DFT results

crystal	case	method	remark	net Mo growth per cycle at 200 °C [atoms/nm²]	net Mo growth per cycle at 300 °C [atoms/nm²]
thermal ALD of Mo on Mo(321) from MoCl4, then HCOOH	doses: 10 Pa for 2 s then 100 Pa for 10 s, with 5 s purges	a mean-field microkinetic model on rev-vdW-DF2 (worse than guessing on published processes)	this model missed its lab check; every site acts as a step edge in the model; no growth of Mo, with solid MoCl2 favoured; that may be false, as this functional puts deposition too far uphill	0.00	0.00